{"formula": "tetragonal B2Co5Sc2W", "sg": "P4/mbm", "xc": "DFT (r2SCAN)", "partial DOS of Sc 3d states at EF per eV and Sc atom": 0.20, "partial DOS of W 5d states at EF per eV and W atom": 0.65, "partial DOS of Co 3d states at EF per eV and Co atom": 0.29, "partial DOS of B 2p states at EF per eV and B atom": 0.16}
{"formula": "monoclinic CuKScSe3", "sg": "P21/m", "xc": "r²SCAN+rVV10", "partial DOS of Cu 3d states at EF per eV and Cu atom": 0.67, "partial DOS of Sc 3d states at EF per eV and Sc atom": 0.15, "partial DOS of Se 4p states at EF per eV and Se atom": 0.59}
{"formula": "Eu3S4", "sg": "I-43d", "xc": "DFT (r2SCAN)", "partial DOS of Eu 5d states at EF per eV and Eu atom": 0.12, "partial DOS of Eu 4f states at EF per eV and Eu atom": 2.84, "partial DOS of S 3p states at EF per eV and S atom": 0.35}
{"formula": "cubic Al3FeSr", "sg": "Pm-3m", "xc": "DFT (r2SCAN)", "partial DOS of Sr 4d states at EF per eV and Sr atom": 0.26, "partial DOS of Fe 3d states at EF per eV and Fe atom": 0.37, "partial DOS of Al 3p states at EF per eV and Al atom": 0.10}
{"formula": "monoclinic C3Co3Ta2V4", "sg": "C2/c", "xc": "DFT (r2SCAN)", "partial DOS of Ta 5d states at EF per eV and Ta atom": 0.60, "partial DOS of V 3d states at EF per eV and V atom": 0.72, "partial DOS of Co 3d states at EF per eV and Co atom": 0.53, "partial DOS of C 2p states at EF per eV and C atom": 0.071}
{"formula": "orthorhombic AlBa2Ge2Sr", "sg": "Ibam", "xc": "DFT (r2SCAN)", "partial DOS of Ba 5d states at EF per eV and Ba atom": 0.46, "partial DOS of Sr 4d states at EF per eV and Sr atom": 0.35, "partial DOS of Al 3p states at EF per eV and Al atom": 0.11, "partial DOS of Ge 4s states at EF per eV and Ge atom": 0.013, "partial DOS of Ge 4p states at EF per eV and Ge atom": 0.095}
{"formula": "orthorhombic Nb6TaW5", "sg": "Immm", "xc": "DFT (r2SCAN)", "partial DOS of Ta 5d states at EF per eV and Ta atom": 1.19, "partial DOS of Nb 4d states at EF per eV and Nb atom": 0.65, "partial DOS of W 5d states at EF per eV and W atom": 0.65}
{"formula": "hexagonal ScYZn", "sg": "P63/mmc", "xc": "DFT (r2SCAN)", "partial DOS of Y 4d states at EF per eV and Y atom": 0.26, "partial DOS of Sc 3d states at EF per eV and Sc atom": 0.28, "partial DOS of Zn 3d states at EF per eV and Zn atom": 0.006}
{"formula": "orthorhombic Au4CaSn5", "sg": "Immm", "xc": "DFT (r2SCAN)", "partial DOS of Ca 3d states at EF per eV and Ca atom": 0.32, "partial DOS of Au 5d states at EF per eV and Au atom": 0.080, "partial DOS of Sn 5s states at EF per eV and Sn atom": 0.066, "partial DOS of Sn 5p states at EF per eV and Sn atom": 0.49}
{"formula": "monoclinic Ca8Mn3N8", "sg": "C2/m", "xc": "DFT (r2SCAN)", "partial DOS of Ca 3d states at EF per eV and Ca atom": 0.071, "partial DOS of Mn 3d states at EF per eV and Mn atom": 0.73, "partial DOS of N 2p states at EF per eV and N atom": 0.23}
{"formula": "Ca2Mg", "sg": "Cmcm", "xc": "DFT (r2SCAN)", "partial DOS of Ca 3d states at EF per eV and Ca atom": 0.81}
{"formula": "ErPt3Al5", "sg": "Pnma", "xc": "DFT (r2SCAN)", "partial DOS of Er 5d states at EF per eV and Er atom": 0.51, "partial DOS of Pt 5d states at EF per eV and Pt atom": 0.14, "partial DOS of Al 3p states at EF per eV and Al atom": 0.25}